DFT results

## trizinc diantimonide [R-3c]
PET-OMAD-S (machine-learned potential) results
volume: 21 Å³/atom

## UCd2P2O10 [C2/m]
r2SCAN results
lowest optical phonon at the zone centre (negative if imaginary): 57.97 cm⁻¹